Calculated properties

DFT (r2SCAN) predicts that Sr₂Ni₂Zn₃ (space group C2/m) has an average net Bader charge per Sr atom of 1.25 e, an average net Bader charge per Ni atom of -0.74 e and an average net Bader charge per Zn atom of -0.34 e.
DFT (r2SCAN) gives Co₂Sb₃Te (space group Pm) a formation energy per atom of -0.13 eV per atom.
DFT (r2SCAN) predicts that Ba₃As₂O₆ (space group P1̄) has an energy separation between the two highest valence bands of 0.06 eV.
DFT (r2SCAN) predicts that Y₂Ir₂In₃ (space group C2/m) has a worst-axis ρ0λ of 24.1 ×10⁻¹⁶ Ω m².